Computed values

With a switching path (energies and Berry phases in PBEsol), we obtain for monoclinic Pb₂DyTaO₆ in C2 an ideal switching field of 5.7 MV/cm.
Calculations on příbramite (copper antimony diselenide) in Pnma with a symmetry test for polarity (on r2SCAN+rVV10's structure) yield an ideal switching field of 0.0 MV/cm.
With a switching path (energies and Berry phases in r2SCAN+rVV10), we obtain for trigonal RbNa₂Nb₃O₉ in P3c1 an ideal switching field of 3.5 MV/cm.
Calculations on monoclinic Cs₂HAsO₄·2H₂O in P2₁/c with a symmetry test for polarity (on r2SCAN+rVV10's structure) yield an ideal switching field of 0.0 MV/cm.
Calculations on orthorhombic zinc germanium dinitride in Pna2₁ with a switching path (energies and Berry phases in r2SCAN) yield an ideal switching field of 53.6 MV/cm.
Calculations on orthorhombic K₂NbOBr₅ in Imm2 with a switching path yield an ideal switching field of 7.5 MV/cm, an ideal switching field over the depolarising field P/ε0 of 4.58 % and a depth of the polar well as a share of the barrier of 100 %.
With a switching path (energies and Berry phases in r2SCAN+rVV10), we obtain for trigonal Li₃CuBr₃Cl in P3m1 an ideal switching field of 20.2 MV/cm.
Calculations on orthorhombic GeBrCl in Pmn2₁ with a switching path yield an ideal switching field of 0.4 MV/cm.